crystal & space group & case & method & calculated E_g^dir [eV] \\
\hline
orthorhombic LiC & Immm & biaxially strained by +2% in the (010) plane & GW (G0W0 from PBE) & 5.574 \\
trigonal Te2MoO9 & P-3m1 & at 6 GPa & HSE06@PBE & 2.766 \\